formula; symmetry; method; volume per atom [A^3/atom]
trigonal YInSe3; P3m1; rVV10; 30
triclinic Al3Ga3P5As; P1; r²SCAN+D3(BJ)-ATM; 21